Formula & Space group & Case & measured & Functional & Remark & Result \\
\hline
Ag1 Ni5 Te8 & I-4m2 & neutral silver-on-nickel antisite (4-fold site), simulation box of 28 atoms & - & SCAN+rVV10 & - & DOS within ~0.4 eV of E$_F$ 0.591 states/eV per atom \\
Ag1 Rh2 Zn3(010) surface & Cmmm & slab thickness = 6.3 Å & - & vdW-DF3-opt1 & doubtful: it includes the strain energy of another functional's geometry & E$_{surf}$ 1.81 J m-2 \\
Y3PSb2 & I4/mmm & (110) surface, 11.9 Å film & - & DFT (r2SCAN) & - & DOS within ~0.2 eV of E$_F$ 0.078 states/eV per atom \\
Ca5 S6 Sr1(010) surface & C2/m & slab thickness = 12.1 Å & - & vdW-DF3-opt1 & doubtful: it includes the strain energy of another functional's geometry & E$_{surf}$ 1.14 J m-2 \\
Cu3 Ga1 & Pmmn & - & - & DFT (PBEsol) & - & DOS within ~0.4 eV of E$_F$ 0.294 states/eV per atom \\
Ta11TiAl3C9 & Cm & far pair & - & vdW-DF-C09 & - & DOS within ~0.4 eV of E$_F$ 0.277 states/eV per atom \\
fluorite-type PtSn$_2$ & - & - & a = 6.43 Å (fluorite type (C1), 298 K) & DFT (r2SCAN) & - & lattice parameter a 6.485 Å \\
ordered Hf$_{0.25}$Zr$_{0.75}$Sb$_{0.5}$As$_{0.5}$ & P3m1 & neutral zirconium vacancy (site 2 of 3), 32-atom cell, chemical potentials of the pure elements & - & DFT (r2SCAN) & - & formation energy E$_f$ 2.99 eV \\
Ca2 Cd1 O3(001) surface & Immm & slab thickness = 10.0 Å & - & r2SCAN+D3(BJ) & - & computed lowest direct bandgap 1.906 eV \\
Co1 Ni1 Pt2(110) surface & Pmm2 & slab thickness = 6.5 Å & - & r2SCAN+rVV10 & doubtful & DOS spin polarization near E$_F$ -72.11 % \\
S4 Sn1 Ti1 & C2/m & - & - & r2SCAN+D3(BJ) & - & lattice parameter a 13.08 Å; lattice constant b 3.532 Å; unit-cell edge length c 6.229 Å; density ρ 3.834 g cm⁻³; average nearest-neighbor distance 2.470 Å; mean bond length at the Sn site for 6-fold coordination 2.545 Å \\
F2 H1 Li1 & R-3m & - & - & DFT (LDA) & - & computed largest energy gap near the Fermi level 8.032 eV; computed HOMO-LUMO energy gap ΔE$_{HL}$ 8.032 eV \\
ordered HfZr$_{0.5}$Ti$_{0.5}$N & Amm2 & neutral hafnium vacancy, 24-atom cell, chemical potentials of the pure elements & - & DFT (LDA) & doubtful: it includes the strain energy of another functional's geometry & formation energy E$_f$ 4.43 eV \\
cupric oxide (CuO) & P4$_2$/mmc & palladium atom occupying a copper lattice site, 1 in every 16 substituted & - & LDA+U & - & DOS within ~0.4 eV of E$_F$ 0.509 states/eV per atom \\
Cd5ZnS5Se & Cm & neutral Cd vacancy (site 2 of 5), 36-atom cell & - & DFT (r2SCAN) & - & average outward displacement of the defect's nearest neighbors -0.105 Å; largest host-atom relaxation distance 0.124 Å \\
trirutile-type nickel tantalate & - & chromium atom occupying a nickel lattice site, x_Cr = 25% & - & DFT (PBEsol) & - & total spin magnetic moment of the cell 8.094 μ_B; maximum atom-resolved spin moment 2.494 μ_B \\
ordered Zr$_{0.75}$Ti$_{0.25}$Se$_2$ & R-3m & - & - & rVV10 & - & bulk modulus B$_0$ 34 GPa \\
Al1 Mo1 V6 & Pm-3 & neutral aluminum vacancy, 32-atom cell, chemical potentials of the pure elements & - & r2SCAN+SOC & - & formation energy E$_f$ 4.42 eV \\
Sc1 Ta4 V7 & P2/m & long dopant–dopant distance & - & DFT (r2SCAN) & doubtful: the average over energy may be far from the value at the Fermi level itself, and can even change the other way & DOS within ~0.4 eV of E$_F$ 1.341 states/eV per atom \\
Sc4 Zr1(110) surface & I4/m & slab thickness = 10.1 Å & - & DFT (r2SCAN) & - & average nearest-neighbor distance 3.116 Å; separation of the film's two opposite outermost atomic planes 8.992 Å; shortest interatomic distance 3.064 Å \\
Ga2SiSe & I-42d & - & - & DFT (r2SCAN) & - & m$_h$* (harmonic average over directions) 0.206 mₑ \\
Ag2 Al2 Cu3(001) surface & C2/m & slab thickness = 20.8 Å & - & vdW-DF2 & - & electron work function 4.58 eV \\
ordered Al$_{1.75}$Ga$_{0.25}$NP & P1 & - & - & DFT (PBEsol) & doubtful: it relaxed to a cell whose proportions differ from the given one's by over 8% & volume 14.8 Å^3/atom \\
ordered In$_{0.6}$Al$_{0.4}$P & C2/m & cadmium atom occupying an aluminum lattice site, 1 in every 6 substituted & - & optB86b-vdW & doubtful: it includes the strain energy of another functional's geometry & substitutional energy 1.10 eV \\